First-principles data

r2SCAN with HSE06 band edges run on iron diarsenide (Pnnm), C on the As site (remark: further charges may be stable) finished: (1+/2+) double donor level above the valence band = 0.48 eV, (1+/2+) double donor level below the conduction band = 0.82 eV, (0/1+) donor level above the valence band = 0.62 eV, (0/1+) donor level below the conduction band = 0.69 eV, (1−/0) acceptor level above the valence band = 1.27 eV, (1−/0) acceptor level below the conduction band = 0.04 eV